DFT results

La2PdAu3Sn2 (space group #156) | DFT (r2SCAN) | Pd–Sn nearest-neighbor distance 2.80 Å | Au–Sn nearest-neighbor distance 2.90 Å | La–Au nearest-neighbor distance 3.08 Å
Y3Pd4Al7 (space group #12) | DFT (r2SCAN) | Pd–Al nearest-neighbor distance 2.52 Å | Y–Pd nearest-neighbor distance 2.97 Å
MgIn3Ga2 (space group #12) | DFT (r2SCAN) | shortest Ga–Ga distance 2.62 Å | Mg–Ga nearest-neighbor distance 2.82 Å | In–Ga nearest-neighbor distance 2.86 Å | Mg–In nearest-neighbor distance 2.91 Å
Ba2NiZn4 (space group #139) | DFT (r2SCAN) | Ni–Zn nearest-neighbor distance 2.27 Å | Ba–Zn nearest-neighbor distance 3.34 Å
EuBrCl2 (space group Pm) | r2SCAN+rVV10 | Eu–Cl nearest-neighbor distance 2.86 Å | Eu–Br nearest-neighbor distance 3.00 Å
Hf6CoAs2 (space group #189) | DFT (r2SCAN) | Hf–Co nearest-neighbor distance 2.53 Å | Hf–As nearest-neighbor distance 2.85 Å
ZrZnGe (space group #139) | DFT (r2SCAN) | Zr–Ge nearest-neighbor distance 2.71 Å | Zn–Ge nearest-neighbor distance 2.74 Å
K2Mn(CO3)2 (space group R-3m) | r2SCAN+U | C–O nearest-neighbor distance 1.29 Å | Mn–O nearest-neighbor distance 2.18 Å | K–O nearest-neighbor distance 2.76 Å
K4Cu3(HAsO4)2(AsO4)2 (space group #14) | DFT (r2SCAN) | H–O nearest-neighbor distance 1.04 Å | As–O nearest-neighbor distance 1.65 Å | Cu–O nearest-neighbor distance 1.87 Å | K–O nearest-neighbor distance 2.64 Å
Sc3ZrIn (space group #12) | DFT (r2SCAN) | shortest Zr–Zr distance 2.97 Å | Sc–In nearest-neighbor distance 3.05 Å
Co3MnN4 (space group #121) | DFT (r2SCAN) | Mn–N nearest-neighbor distance 1.80 Å | Co–N nearest-neighbor distance 1.88 Å
Cu2Ag5Zn4 (space group #12) | DFT (r2SCAN) | Cu–Zn nearest-neighbor distance 2.52 Å | shortest Zn–Zn distance 2.63 Å | Ag–Zn nearest-neighbor distance 2.69 Å
SmIrIn (space group P-62m) | DFT (r2SCAN) | Ir–In nearest-neighbor distance 2.77 Å | Sm–Ir nearest-neighbor distance 3.04 Å
Sr2EuReO6 (space group #12) | DFT (r2SCAN) | Re–O nearest-neighbor distance 1.94 Å | Eu–O nearest-neighbor distance 2.32 Å | Sr–O nearest-neighbor distance 2.53 Å
Fe2(SO4)3 (space group #14) | r2SCAN+U | S–O nearest-neighbor distance 1.47 Å | Fe–O nearest-neighbor distance 1.97 Å
Cd3PCl3 (space group #62) | r2SCAN+rVV10 | Cd–P nearest-neighbor distance 2.44 Å | Cd–Cl nearest-neighbor distance 2.53 Å
Ba5H4S2 (space group R-3m) | r2SCAN+rVV10 | Ba–H nearest-neighbor distance 2.61 Å | Ba–S nearest-neighbor distance 3.19 Å
NaCmF4 (space group P3) | DFT (r2SCAN) | Na–F nearest-neighbor distance 2.30 Å | dNN(Cm–F) 2.36 Å
K2CoI5 (space group I4mm) | r2SCAN+U+rVV10 | Co–I nearest-neighbor distance 2.68 Å | K–I nearest-neighbor distance 3.73 Å
La4SiBr6 (space group Pbam) | r2SCAN+rVV10 | La–Si nearest-neighbor distance 2.90 Å | La–Br nearest-neighbor distance 3.04 Å
Mn3Fe5 (space group #25) | DFT (r2SCAN) | shortest Fe–Fe distance 2.44 Å | shortest Mn–Mn distance 2.50 Å
CsLuCoSe3 (space group #63) | r2SCAN+rVV10 | Co–Se nearest-neighbor distance 2.40 Å | Lu–Se nearest-neighbor distance 2.79 Å | Cs–Se nearest-neighbor distance 3.59 Å
RaEu2F8 (space group #12) | DFT (r2SCAN) | Eu–F nearest-neighbor distance 2.30 Å | Ra–F nearest-neighbor distance 2.80 Å
Y4Ni6Al23 (space group C2/m) | DFT (r2SCAN) | Ni–Al nearest-neighbor distance 2.32 Å | shortest Al–Al distance 2.59 Å | Y–Al nearest-neighbor distance 3.03 Å
RbNpWO6 (space group #74) | r2SCAN+U | W–O nearest-neighbor distance 1.91 Å | Np–O nearest-neighbor distance 2.10 Å | Rb–O nearest-neighbor distance 3.28 Å
LaPdCuGa (space group #160) | DFT (r2SCAN) | Cu–Ga nearest-neighbor distance 2.53 Å | Pd–Ga nearest-neighbor distance 2.59 Å | La–Cu nearest-neighbor distance 2.98 Å
Y5RuIr2 (space group #55) | DFT (r2SCAN) | Y–Ru nearest-neighbor distance 2.71 Å | Y–Ir nearest-neighbor distance 2.88 Å
CsBeBr3 (space group #12) | r2SCAN+rVV10 | Be–Br nearest-neighbor distance 2.14 Å | Cs–Br nearest-neighbor distance 3.65 Å
YAgHg2F8 (space group #97) | DFT (r2SCAN) | Y–F nearest-neighbor distance 2.29 Å | Hg–F nearest-neighbor distance 2.30 Å | Ag–F nearest-neighbor distance 2.51 Å
La3Mn4AmO12 (space group #6) | r2SCAN+U | Mn–O nearest-neighbor distance 1.95 Å | Am–O nearest-neighbor distance 2.35 Å | La–O nearest-neighbor distance 2.41 Å
MgCo2P (space group #62) | DFT (r2SCAN) | Co–P nearest-neighbor distance 2.25 Å | Mg–P nearest-neighbor distance 2.54 Å
Rh4Zn3Ga (space group #139) | DFT (r2SCAN) | Rh–Ga nearest-neighbor distance 2.58 Å | Rh–Zn nearest-neighbor distance 2.58 Å